1. tetragonal SrCa3Zn2 (space group P4mm, No. 99): HSE06 electronic density of states near the Fermi level (within about 0.4 eV) 0.673 states/eV per atom
2. BaAuZnIn (space group R3m), Hg substituting for In, 1 in 8: r2SCAN+SOC electronic density of states near the Fermi level (within about 0.4 eV) 0.611 states/eV per atom
3. tetragonal U2Ni2Sn (space group P4/mbm, No. 127), Co(Ni), Co doping level: 12.5%: PBEsol electronic density of states near the Fermi level (within about 0.4 eV) 1.890 states/eV per atom, spin polarization around the Fermi energy 27.36 %, total magnetic moment per cell 5.847 μB, largest local magnetic moment (spin contribution) 0.631 μB
4. triclinic CaAu10Cu2 (space group P-1, No. 2), V(Au)^× (12-fold site), calculated in a cell of 26 atoms: r2SCAN+D4 electronic density of states near the Fermi level (within about 0.4 eV) 0.270 states/eV per atom
5. monoclinic TaRu6Al5 (space group C2/m, No. 12), Ni(Ru) (next to 7 Al, 6 Ru and 1 Ta), substitution level 1/18: HSE06 electronic density of states near the Fermi level (within about 0.4 eV) 0.388 states/eV per atom
6. tetragonal MgPt2In (space group P4/mmm, No. 123), Fe(Pt), substitution level 1/16: vdW-DF-cx electronic density of states near the Fermi level (within about 0.4 eV) 0.364 states/eV per atom, spin polarization around the Fermi energy -12.26 %, total magnetic moment per cell 1.738 μB, largest local magnetic moment (spin contribution) 2.200 μB
7. LaMnSiN (space group P4/nmm), neutral B interstitial, 32-atom cell: LDA electronic density of states near the Fermi level (within about 0.4 eV) 0.538 states/eV per atom, spin polarization around the Fermi energy 20.37 %, total magnetic moment per cell 9.127 μB, largest local magnetic moment (spin contribution) 1.473 μB
8. CsUAgSe3 (space group Cmcm): EV93 electronic density of states near the Fermi level (within about 0.4 eV) 0.606 states/eV per atom, spin polarization around the Fermi energy 99.96 %, largest local magnetic moment (spin contribution) 2.135 μB